Calculations on trigonal ordered Sr0.5Ca0.5AuP (space group P-3m1) with PET-MAD-S 1.6 (machine-learned potential) (remark: without LO-TO splitting) yield a top zone-centre optical mode of 217 1/cm.

Calculations on tetragonal Hf3PdAg2 (space group P4/mmm) with DFT-r2SCAN yield a ρλ product along [001] of 13.17 10⁻¹⁶ Ω m².

With HSEsol, we obtain for monoclinic ordered BeZn0.5Cd0.5Te2 (space group Pc) a theoretical minimum vertical band gap of 2.665 eV and a directional harmonic mean hole mass ⟨1/mh*⟩⁻¹ of 0.328 m_e.

With DFT-r2SCAN, we obtain for cubic Li3SeO4F (space group P-43m) an E_form of -1.82 eV per atom.

Calculations on monoclinic Na3In3Se4S2 (space group C2/m) with DFT-PBEsol yield an average electron effective mass of 0.13 m_e.

With r²SCAN+rVV10, we obtain for HfSeTe (space group P3m1) (remark: doubtful: the gap is so narrow that the bands may be crossed or inverted) a theoretical energy gap of 0.04 eV.

With DFT (LDA), we obtain for NiCuZnAl (space group F-43m) a N(E) within ~0.2 eV of EF of 0.316 states/eV per atom and a mean Fermi velocity ⟨vF⟩ of 9.541 10⁵ m/s.

With DFT-HSE06, we obtain for rhombohedral ordered K0.5Na0.5PbBr3 (space group R3) a theoretical energy gap of 3.48 eV.

Calculations on orthorhombic PdAuNiIn (space group Pmmm) with BLYP yield a mean atomic volume of 17.3 Å³/atom.

Calculations on rhombohedral TlAlPAs (space group R3m) with MS-PBEl (remark: doubtful: the gap is so narrow that the bands may be inverted) yield an average electron effective mass of 0.03 m_e.

With HSEsol, we obtain for Zn5Cu4 (space group I4/mmm) a mean atomic volume of 12.7 Å³/atom.

With MACE-MPA-0 (machine-learned potential), we obtain for tetragonal LaNiP (space group I4_1md) (remark: without LO-TO splitting) a top zone-centre optical mode of 279 1/cm.

Calculations on rhombohedral Li2ReCl6 (space group R-3) with DFT-PBEsol (remark: doubtful) yield a directional harmonic mean hole mass ⟨1/mh*⟩⁻¹ of 2.262 m_e.

With MACE-MPA-0 (machine-learned potential), we obtain for orthorhombic TiCoZn (space group Cmcm) (remark: without LO-TO splitting) a top zone-centre optical mode of 289 1/cm.

Calculations on tetragonal SrGaN (space group P4/nmm) with DFT-HSE06 (remark: doubtful: it includes the strain energy of another functional's geometry) yield an E_form of -0.56 eV per atom.

With DFT-HSE06, we obtain for monoclinic YLu3B4 (space group Cm) a N(E) within ~0.4 eV of EF of 0.458 states/eV per atom, a highest Gamma-point phonon wavenumber of the calculated cell of 922.7 1/cm and an alloy formation enthalpy from the Cmcm parent compounds YB and LuB of 1.441 meV/atom.

With DFT-PBEsol, we obtain for LaTaSi (space group P4/nmm) (on the lattice of LaZrSi) an intrinsic resistivity at 300 K of 68.9 μΩ·cm.

With DFT-HSE06, we obtain for cubic Ni2Bi (space group Fd-3m) a theoretical energy gap of 0.00 eV.

With PET-MAD-S 1.6 (machine-learned potential), we obtain for cubic PdAl2 (space group Fm-3m) (+3.6% biaxial strain in (001), no Poisson relaxation) a minimum optical phonon frequency ω_min at the Γ point (imaginary modes negative) of 195.5 1/cm.

With DFT-HSE06, we obtain for trigonal GaB2NAs2 (space group P3m1) (P = 6 GPa) a theoretical minimum vertical band gap of 1.019 eV.

With DFT-r2SCAN, we obtain for cubic ordered Hg0.25Zn0.75S (space group P-43m) a theoretical energy gap of 1.73 eV.

With DFT-HSE06, we obtain for tetragonal Cs2NbF4 (space group I4/mmm) (remark: doubtful: this method may have relaxed the cell to another structure than the given one) a highest Gamma-point phonon wavenumber of the calculated cell of 401.2 1/cm.

With HISS, we obtain for tetragonal Cu2ZnPbSe4 (space group I-4) (P = 6 GPa) (remark: doubtful) a theoretical energy gap of 0.65 eV.

Calculations on BeZn2S3 (space group Imm2) (at 6 GPa) with DFT (LDA) yield a total (electronic + ionic) dielectric constant of 8.0.

With PET-OMat-S (machine-learned potential), we obtain for orthorhombic Ba2Ir2Zn (space group Immm) a K0 of 62 GPa.

Calculations on Sc2InN3 (space group Immm) (at 5 GPa) with DFT-HSE06 yield a theoretical energy gap of 2.24 eV.

With DFT-HSE06, we obtain for rhombohedral ZnInF6 (space group R-3) a N(E) within ~0.2 eV of EF of 0.363 states/eV per atom.

With DFT-HSE06, we obtain for B2 MnPd (biaxial ε∥ = +2.4%, (001) plane) (remark: not the ground state) a theoretical energy gap of 0.00 eV. Measurements on unstrained MnPd (P4/mmm) find a band gap of 0 eV (metallic, no gap).

Calculations on tetragonal Mg4RhNi (space group I422) with OFR2 yield an E_form of -0.24 eV per atom.

Calculations on rhombohedral ordered CoPSe0.25S0.75 (space group R3) with PBEsol+U yield a K0 of 162 GPa.

Calculations on trigonal ZrRuI6 (space group P31m) with r²SCAN+rVV10 (remark: without LO-TO splitting) yield a top zone-centre optical mode of 206 1/cm.

Calculations on tetragonal ZnCN2 (space group I-42d) with DFT-r2SCAN (remark: without LO-TO splitting) yield a top zone-centre optical mode of 2109 1/cm.